- interstitial oxygen near the interface between amorphous HfO2 and the underlying amorphous In2O3, 1.0 Å into the amorphous In2O3 from interface 1, bonded to 1 Hf + 2 In at charge +2, bonded to 2 Hf + 2 In at charge -2: HISS (remark: one site in one model; shallow levels aren't counted; the defect moves or rebonds away from this site; its depth differs with its charge) stable charge state at the a-In2O3 VBM 2 e, charge state of lowest formation energy at the conduction band minimum of amorphous In2O3 -2 e